Calculated properties

Compound	Space group	Case	Method	Remark	Result
Hf3TaNi2	Fmm2	-	HSE06 hybrid DFT	doubtful: it includes the strain energy of another functional's geometry	energy of formation -0.24 eV per atom
CaAlAsO	P63mc	(11-20) surface, 7.8 Å film	DFT-LDA	-	ionization potential 4.84 eV
La2AuIn8	P4/mmm	Pd substituting for Au, 1 in 4	HSE06 hybrid DFT	-	substitution energy -1.16 eV
Mg4AgGa5	P4/mmm	(110) surface, slab thickness = 8.5 Å	GGA-PBEsol	-	work function 3.98 eV
TiCl2	C2/m	freestanding sheet, 1-layer	rev-vdW-DF2	-	computed smallest direct gap 0.408 eV
A15 Cr3Pt	-	-	GGA-PBEsol	-	energy of formation -0.02 eV per atom
Rh2CoNi5Ag4	P1	-	HSE06 hybrid DFT	doubtful: it includes the strain energy of another functional's geometry	energy of formation 0.08 eV per atom
Ir2AlInO8	P-1	-	DFT-LDA	-	density of states within about 0.4 eV of the Fermi level 0.478 states/eV per atom
Y10Ga3Bi3	P-62m	neutral Y vacancy (next to 2 Bi, 3 Ga and 10 Y), 32-atom supercell, elemental reference states	r2SCAN+SOC	doubtful: it includes the strain energy of another functional's geometry	defect formation energy 3.29 eV
GaAlBN3	P21	substitutional Si impurity at the B site, sublattice concentration 1/6	r2SCAN meta-GGA	-	lattice constant a 5.145 Å; lattice constant b 4.807 Å; lattice constant c 5.167 Å; mean distance from the doped site to its 4 nearest neighbours 1.752 Å; change in volume per atom 3.089 %
Ba2PdSn6	P-3m1	(10-10) surface, slab thickness = 17.8 Å	GGA-PBEsol	-	density of states within about 0.2 eV of the Fermi level 0.372 states/eV per atom
Cd2InVAs4	I-4	W substituting for V, 1 in 4	DFT-LDA	-	density of states within about 0.4 eV of the Fermi level 0.280 states/eV per atom
NiAl2	Immm	-	WC	-	computed band gap 0.00 eV
NiAuAgIn2	P3m1	(11-20) surface, slab thickness = 4.4 Å	HISS	-	work function 4.42 eV
CuSiO3	Pmma	substitutional Ge impurity at the O site (2-fold site), sublattice concentration 1/24	GGA-PBEsol	not the ground state	net spin moment of the cell 8 μB; largest spin moment on one atom 0.680 μB
SrFe2NAs	Cmcm	-	r2SCAN meta-GGA	-	lowest optical phonon at the zone centre (negative if imaginary) 134.1 cm⁻¹